Calculated properties

amorphous In-Ga-Zn-O (In:Ga:Zn = 1:1:4), Zn atom (with a share of the trapped electrons; neighbours O at 1.86 and 2.01 Å; H at 2.00 Å; nearest metal In at 2.57 Å; 2.0 Å from the defect) at an O vacancy holding one H (charge -1; as H on metal; the missing O was bonded to 1 In and 3 Zn; nearest metals Zn at 1.7 Å, Zn at 1.9 Å, Zn at 2.0 Å, In at 2.4 Å and Zn at 3.6 Å)
functional: LAK on r2SCAN geometries
remark: such values missed their lab check; a learned potential made the glass; it may ionize in a larger cell; metals trap two of the electrons, and in HSE06 such forms are almost never as stable as charge +1; includes a lasting rearrangement of the glass
⁶⁷Zn quadrupolar coupling constant C_Q: -29.0 MHz
ηQ: 0.78

amorphous In-Zn oxide (In:Zn = 1:2), Zn atom (bonded to 4 O; 3.78 Å from the defect) at two interstitial H from a split H2 (charge 0; as one H on metal and a hydroxyl; the metals nearest to either H are Zn at 1.6 Å, Zn at 2.4 Å, Zn at 2.4 Å, Zn at 2.5 Å and In at 2.6 Å)
functional: HSE06 on r2SCAN geometries
remark: such values missed their lab check; a learned potential made the glass
⁶⁷Zn quadrupolar coupling constant C_Q: 36.7 MHz

amorphous Ga-Zn-O with Ga:Zn = 1:5, Zn atom (bonded to 4 O; 3.15 Å from the defect) at an O vacancy holding one H (charge +1; as H on metal; the missing O was bonded to 5 Zn; nearest metals Zn at 2.1 Å, Zn at 2.1 Å, Zn at 2.4 Å, Zn at 2.4 Å and Zn at 2.8 Å)
functional: r2SCAN meta-GGA
remark: such values missed their lab check; a learned potential made the glass
⁶⁷Zn quadrupolar coupling constant C_Q: 18.1 MHz
ηQ: 0.06

amorphous In-Ga-Zn-O (In:Ga:Zn = 1:3:6), Zn atom (bonded to 4 O; 3.90 Å from the defect) at an O vacancy with one H 2.3 Å away (charge -1; as H on metal; the missing O was bonded to 1 Ga and 3 Zn; the metals nearest to the vacant site are Ga at 1.5 Å, Zn at 1.7 Å, Zn at 1.7 Å, Zn at 2.6 Å and In at 3.4 Å)
functional: HSE06 on r2SCAN geometries
remark: such values missed their lab check; a learned potential made the glass; metals trap two of the electrons, and in HSE06 such forms are almost never as stable as charge +1
⁶⁷Zn quadrupolar coupling constant C_Q: 20.8 MHz

amorphous In-Ga-Zn-O (In:Ga:Zn = 2:1:3), Zn atom (bonded to 4 O; 2.92 Å from the defect) at an O vacancy holding one H (charge +1; as H on metal; the missing O was bonded to 2 In, 1 Ga and 1 Zn; nearest metals Ga at 1.7 Å, In at 2.2 Å, In at 2.5 Å, Zn at 2.5 Å and Ga at 3.2 Å)
functional: LAK on r2SCAN geometries
remark: such values missed their lab check; a learned potential made the glass
⁶⁷Zn quadrupolar coupling constant C_Q: -20.4 MHz

amorphous Ga-Zn oxide (Ga:Zn = 1:2), Zn atom (bonded to 4 O; 3.53 Å from the defect) at an O vacancy (charge 0; the missing O was bonded to 2 Ga and 2 Zn; nearest metals Ga at 1.5 Å, Zn at 1.5 Å, Ga at 1.9 Å, Zn at 2.9 Å and Ga at 3.5 Å)
functional: LAK on r2SCAN geometries
remark: such values missed their lab check; a learned potential made the glass
⁶⁷Zn quadrupolar coupling constant C_Q: 36.4 MHz

amorphous In-Ga-Zn-O (In:Ga:Zn = 5:1:6), Zn atom (bonded to 4 O; 3.05 Å from the defect) at an O vacancy (charge 0; the missing O was bonded to 2 In and 2 Zn; nearest metals In at 1.7 Å, Zn at 1.7 Å, In at 2.4 Å, Zn at 2.7 Å and Zn at 3.1 Å)
functional: r2SCAN meta-GGA
remark: such values missed their lab check; a learned potential made the glass
⁶⁷Zn quadrupolar coupling constant C_Q: 12.5 MHz
ηQ: 0.16

amorphous In-Zn-O with In:Zn = 2:1, Zn atom (neighbours O at 1.96, 1.96 and 2.00 Å; H at 1.71 Å; nearest metal Zn at 3.05 Å; 1.71 Å from the defect) at an O vacancy holding two H (charge 0; as two H on metals; the missing O was bonded to 2 In and 2 Zn; nearest metals Zn at 2.1 Å, In at 2.3 Å, In at 2.5 Å, In at 3.0 Å and Zn at 3.3 Å)
functional: r2SCAN meta-GGA
remark: such values missed their lab check; a learned potential made the glass; includes a lasting rearrangement of the glass
⁶⁷Zn quadrupolar coupling constant C_Q: -16.3 MHz
ηQ: 0.77

amorphous Ga-Zn-O with Ga:Zn = 1:1, Zn atom (bonded to 4 O; 2.85 Å from the defect) at interstitial H (charge -1; as H on metal; nearest metals Ga at 1.5 Å, Zn at 2.8 Å, Zn at 2.9 Å, Ga at 3.1 Å and Ga at 3.2 Å)
functional: r2SCAN meta-GGA
remark: such values missed their lab check; a learned potential made the glass; usually not the lowest form at this charge
⁶⁷Zn quadrupolar coupling constant C_Q: -24.1 MHz
ηQ: 0.28

amorphous In-Zn-O with In:Zn = 1:5, Zn atom (bonded to 4 O at 1.96 to 2.04 Å) (the lower in coupling of 2 such), quenched structure 3, no defects
functional: HSE06 on r2SCAN geometries
remark: such values missed their lab check; a learned potential made the glass
⁶⁷Zn quadrupolar coupling constant C_Q: -17.9 MHz

amorphous In-Zn oxide (In:Zn = 1:3), Zn atom (bonded to 4 O; 3.71 Å from the defect) at an O vacancy holding one H (charge +1; as H on metal; the missing O was bonded to 1 In and 3 Zn; nearest metals Zn at 1.8 Å, In at 2.1 Å, Zn at 2.5 Å, Zn at 2.6 Å and Zn at 2.9 Å)
functional: LAK on r2SCAN geometries
remark: such values missed their lab check; a learned potential made the glass
⁶⁷Zn quadrupolar coupling constant C_Q: 17.8 MHz

amorphous Ga-Zn-O with Ga:Zn = 2:1, Zn atom (bonded to 4 O at 1.93 to 1.98 Å), quenched structure 6, no defects
functional: HSE06 on r2SCAN geometries
remark: such values missed their lab check; a learned potential made the glass
⁶⁷Zn quadrupolar coupling constant C_Q: -16.3 MHz

amorphous In-Ga-Zn oxide (In:Ga:Zn = 2:3:1), Zn atom (bonded to 3 O and 1 H; to 4 O without the defect; 1.66 Å from the defect) at an O vacancy holding one H (charge -1; as H on metal; the missing O was bonded to 1 In, 1 Ga and 2 Zn; nearest metals Zn at 1.8 Å, Zn at 1.9 Å, Ga at 2.1 Å, In at 2.4 Å and In at 3.4 Å)
functional: r2SCAN meta-GGA
remark: such values missed their lab check; a learned potential made the glass; metals trap two of the electrons, and in HSE06 such forms are almost never as stable as charge +1
⁶⁷Zn quadrupolar coupling constant C_Q: 18.9 MHz
ηQ: 0.49

amorphous InGaZnO4 cooled from the melt at 270 K/ps, Zn atom (bonded to 4 O; 3.94 Å from the defect) at an O vacancy with one H 2.3 Å away (charge -1; as H on metal; the missing O was bonded to 2 In and 2 Zn; the metals nearest to the vacant site are Zn at 1.6 Å, In at 1.8 Å, Zn at 1.9 Å, In at 2.3 Å and Ga at 3.4 Å)
functional: LAK on r2SCAN geometries
remark: such values missed their lab check; a learned potential made the glass; it may ionize in a larger cell; metals trap two of the electrons, and in HSE06 such forms are almost never as stable as charge +1; the sign means little, as η is near 1
⁶⁷Zn quadrupolar coupling constant C_Q: -9.6 MHz

amorphous In-Ga-Zn-O (In:Ga:Zn = 2:1:2), Zn atom (bonded to 4 O at 1.96 to 2.05 Å), quenched structure 7, no defects
functional: r2SCAN meta-GGA
remark: such values missed their lab check; a learned potential made the glass
⁶⁷Zn quadrupolar coupling constant C_Q: -16.0 MHz
ηQ: 0.63

amorphous In-Zn-O with In:Zn = 1:1, Zn atom (bonded to 4 O; 3.74 Å from the defect) at an O vacancy holding two H (charge 0; as two H on metals; the missing O was bonded to 3 In and 1 Zn; nearest metals Zn at 1.9 Å, In at 2.1 Å, In at 2.2 Å, In at 2.8 Å and In at 3.0 Å)
functional: r2SCAN meta-GGA
remark: such values missed their lab check; a learned potential made the glass
⁶⁷Zn quadrupolar coupling constant C_Q: 27.8 MHz
ηQ: 0.62